DFT results

Rb₃KGe₂I₈ in Amm2 by hybrid DFT (HSE06) (remark: doubtful: the cell and its end members may not have kept one structure) => formation energy referenced to the I4/mmm phases of Rb₂GeI₄ and K₂GeI₄ 0.517 meV atom⁻¹